Simulation summary

Hf3Mn4P4 in Immm, #71 | DFT (r2SCAN) | resistivity–mean free path product along the worst axis 30.7 ×10⁻¹⁶ Ω m²
Co2FeGaN in P4/mmm, #123 | DFT (r2SCAN) | average Bader volume of Fe 10.2 Å³ | average Bader volume of Co 10.6 Å³ | average Bader volume of Ga 13.3 Å³ | average Bader volume of N 7.7 Å³
Ca2ClFO in C2/m, #12 | DFT (r2SCAN) | density-of-states mass of conduction electrons 0.53 mₑ | conduction band effective density of states Nc at 300 K 9.6e+18 cm^-3 | CB1–CB2 separation 1.49 eV | hole mass 12 mₑ | valence-band density-of-states effective mass 19 mₑ | effective density of states in the valence band at 300 K 2e+21 cm^-3
Bi2Se4Zn in C2/m, #12 | r2SCAN+rVV10 | average net Bader charge per Bi atom 1.14 e | average net Bader charge per Zn atom 0.86 e | average net Bader charge per Se atom -0.79 e
C17H17NO4Zn in C2, #5 | r2SCAN+rVV10 | elastic constant C11 31.2 GPa | elastic constant C12 10.7 GPa | elastic constant C13 8.0 GPa | elastic constant C22 14.5 GPa | elastic constant C23 8.5 GPa | elastic constant C33 16.5 GPa
La5P4S in I4/mmm, #139 | r2SCAN+rVV10 | incompressibility 80 GPa
LaN2PaTe in I4mm, #107 | DFT (r2SCAN) | average net Bader charge per La atom 1.85 e | average net Bader charge per Pa atom 2.45 e | average net Bader charge per N atom -1.56 e | average net Bader charge per Te atom -1.18 e
AgHf3Ru2 in P4/mmm, #123 | DFT (r2SCAN) | DOS at EF with SOC 0.42 per eV per atom
Ba5LaS6 in C2/m | r2SCAN+rVV10 | elastic constant C11 88.9 GPa | elastic constant C12 28.7 GPa | elastic constant C13 38.7 GPa | elastic constant C22 89.1 GPa | elastic constant C23 38.6 GPa | elastic constant C33 78.5 GPa
Pt5Ru in C2/m, #12 | DFT (r2SCAN) | ħω_p 4.86 eV | Fermi-surface rms average of vF 3.11 ×10⁵ m/s | ρ0λ product 7.23 ×10⁻¹⁶ Ω m² | minimum unscreened plasma frequency 3.95 eV | largest intraband plasma frequency 6.16 eV | product of bulk resistivity and mean free path (ρ0λ) along the optimal axis 4.71 ×10⁻¹⁶ Ω m²
Pd5Sc6Sn in Cmmm, #65 | DFT (r2SCAN) | main component Vzz of the EFG tensor at Sn 1.92 ×10²¹ V/m² | asymmetry parameter of the electric field gradient at Sn 0.03
Be3Os in I4/mmm, #139 | DFT (r2SCAN) | cell volume per atom 9 Å³ per atom
Ga9Y2Zr in P4/mmm, #123 | DFT (r2SCAN) | colour parameter L* 85 | CIELAB red-green coordinate a* -1 | b* 0.00 | CIELAB chroma C* 1
AlPt2Y in Pnma, #62 | DFT (r2SCAN) | cell volume per atom 18 Å³ per atom
PbTe in P63/mmc, #194 | r2SCAN+rVV10 | average Bader volume of Pb 29.0 Å³ | average Bader volume of Te 39.9 Å³
In3SnSr in Cmcm, #63 | DFT (r2SCAN) | cell volume per atom 30 Å³ per atom
Bi2Cl9Na3 in P321, #150 | r2SCAN+rVV10 | density-of-states mass of conduction electrons 6.1 mₑ | conduction band effective density of states Nc at 300 K 3.8e+20 cm^-3 | CB1–CB2 separation 0.00 eV | hole mass 1.3 mₑ | valence-band density-of-states effective mass 1.4 mₑ | effective density of states in the valence band at 300 K 4e+19 cm^-3
Ba3N6P2Sr in P-3m1, #164 | DFT (r2SCAN) | 5p-projected electron count per Ba site in the occupied bands 5.9 | mean energy of the filled barium 5p states measured from the valence band edge -12.83 eV | 3p-projected electron count per P site in the occupied bands 1.6 | mean energy of the filled phosphorus 3p states measured from the valence band edge -4.70 eV | 2p-projected electron count per N site in the occupied bands 4.5 | mean energy of the filled nitrogen 2p states measured from the valence band edge -2.58 eV
Cu2InTe2S in Cc | r2SCAN+rVV10 | magnitude of the S quadrupole coupling constant 8.37 MHz | max. NQR freq. (S) 4.20 MHz
Au2Ir3La6 in C2/m, #12 | DFT (r2SCAN) | 5d-projected electron count per La site in the occupied bands 2.0 | EF-referenced center of mass of the occupied La 5d partial DOS -2.46 eV | 4f-projected electron count per La site in the occupied bands 0.2 | EF-referenced center of mass of the occupied La 4f partial DOS -2.35 eV | 5d-projected electron count per Ir site in the occupied bands 8.0 | EF-referenced center of mass of the occupied Ir 5d partial DOS -2.64 eV
TlInMo2O8 in Pnma | r2SCAN+SOC | spin-orbit-induced spin splitting in the valence band 0.00 meV | k-linear spin-splitting coefficient of the valence band 0.00 eV Å | spin splitting of the conduction band 0.00 meV | conduction-band spin-splitting constant α 0.00 eV Å
Ag2Ca4GaZn in R-3m, #166 | DFT (r2SCAN) | shear modulus 25.0 GPa | Young's modulus of elasticity 62.1 GPa | Poisson's ratio ν 0.24 | calculated density 4.30 g/cc | incompressibility K 40.4 GPa | universal anisotropic index 0.44
Y3MnO7 in C2221 | r2SCAN+U | magnetic moment per atom 0.4 μB per atom
C6Ti5W in C2/m, #12 | DFT (r2SCAN) (remark: metallic, and in good metals electrons carry most of the heat) | ratio of bulk modulus to shear modulus 1.33 | speed of longitudinal sound waves 9.19 km/s | shear-wave speed cs 5.63 km/s | average sound velocity 6.22 km/s | Debye temp. 856 K | κ_min 2.4 W/(m·K)